Simulation summary

formula & symmetry & case & theory & remark & result \\
\hline
ScAgGa & No. 187 & neutral silver-on-gallium antisite (AgGa), relative to the pure elements, supercell of 36 atoms & r2SCAN-L & doubtful: it includes the strain energy of another functional's geometry & formation energy E$_f$ 1.1 eV \\
SnAt2 & P63mc & - & LDA & - & reciprocal of the direction-averaged inverse hole effective mass 0.457 m0 \\
In$_3$Al$_2$Sb$_5$ & No. 119 & - & MACE-MPA-0+D3(BJ) (machine-learned potential) & - & mean atomic volume 32 Å^3/atom \\
Nb$_3$Mo & No. 123 & - & r2SCAN+rVV10 & - & DOS within ~0.4 eV of E$_F$ 1.089 states/eV per atom \\